Computed values

r2SCAN+rVV10 run on Sn4Se3S2 (C2/m, No. 12) finished: states at the Fermi level = 0.34 per eV per atom
r2SCAN run on La5NbN6 (C2/m, No. 12) finished: states at the Fermi level = 0.24 per eV per atom
r2SCAN run on NiCu3 (Pmmm, No. 47) finished: states at the Fermi level = 0.48 per eV per atom
r2SCAN run on MgNiSn4 (I4/mcm, No. 140) finished: states at the Fermi level = 0.36 per eV per atom
r2SCAN run on Sc2ZrRh3 (Cmmm, No. 65) finished: states at the Fermi level = 0.71 per eV per atom
r2SCAN+rVV10 run on GeTaTe6 (C2/m, No. 12) finished: states at the Fermi level = 0.41 per eV per atom
r2SCAN+rVV10 run on Ca4AuBi2 (R-3m) finished: states at the Fermi level = 0.50 per eV per atom
r2SCAN run on Bi3TeO7 (C2221, No. 20) finished: states at the Fermi level = 0.14 per eV per atom
r2SCAN run on Zr6Zn23Si (Fm-3m, No. 225) finished: states at the Fermi level = 0.24 per eV per atom
r2SCAN run on La3Ni4Ga2 (C2/m, No. 12) finished: states at the Fermi level = 0.78 per eV per atom
r2SCAN run on Hf6C4As (Cmcm, No. 63) finished: states at the Fermi level = 0.15 per eV per atom
r2SCAN run on AgGa2 (P4/mmm, No. 123) finished: states at the Fermi level = 0.31 per eV per atom
r2SCAN run on Rh5IrPt6 (Immm, No. 71) finished: states at the Fermi level = 1.55 per eV per atom
r2SCAN+rVV10 run on Tl2CeSnTe4 (P2/m, No. 10) finished: states at the Fermi level = 0.92 per eV per atom
r2SCAN run on HfZrFe (C2/m, No. 12) finished: states at the Fermi level = 0.77 per eV per atom
r2SCAN+rVV10 run on Rb2TlPuSe4 (P2/m) finished: states at the Fermi level = 0.29 per eV per atom
r2SCAN run on CaAg6O8 (Fm-3m, No. 225) finished: states at the Fermi level = 0.50 per eV per atom
r2SCAN run on CoNi12Al3 (P4/mmm, No. 123) finished: states at the Fermi level = 0.58 per eV per atom
r2SCAN run on Zr6Bi2P (P-62m, No. 189) finished: states at the Fermi level = 0.71 per eV per atom
r2SCAN run on ZrVB2 (Amm2, No. 38) finished: states at the Fermi level = 0.34 per eV per atom
r2SCAN run on MnFeAl4 (P4/mmm, No. 123) finished: states at the Fermi level = 0.21 per eV per atom
r2SCAN run on ErPdSn (P-62m, No. 189) finished: states at the Fermi level = 0.33 per eV per atom
r2SCAN run on Au3Zn7 (C2/m, No. 12) finished: states at the Fermi level = 0.23 per eV per atom
r2SCAN+rVV10 run on Rb3Pu2HfTe6 (C2/m, No. 12) finished: states at the Fermi level = 0.70 per eV per atom
r2SCAN run on Ti8SnBi2 (C2/m, No. 12) finished: states at the Fermi level = 0.56 per eV per atom
r2SCAN run on PaPdSi (P3m1) finished: states at the Fermi level = 0.94 per eV per atom
r2SCAN run on Ta3Mn (Immm, No. 71) finished: states at the Fermi level = 0.63 per eV per atom
r2SCAN run on Sc6CoRh2 (Fmmm, No. 69) finished: states at the Fermi level = 0.66 per eV per atom
r2SCAN run on CuAuSi2 (P2/m, No. 10) finished: states at the Fermi level = 0.13 per eV per atom
r2SCAN run on ordered Sc3Hf1.5Zr0.5 (P21/m, No. 11) finished: states at the Fermi level = 1.07 per eV per atom
r2SCAN run on ScTiIrZn (F-43m, No. 216) finished: states at the Fermi level = 0.49 per eV per atom
r2SCAN+rVV10 run on Ag4Br2Cl2F (C2/m, No. 12) finished: states at the Fermi level = 0.73 per eV per atom